Calculated properties

Compound	Symmetry	Case	Method	Dilatation ΔV/V [%]
nickeline (nickel monoarsenide)	P6_3/mmc, #194	pressure: 5 GPa	PBEsol	-3.012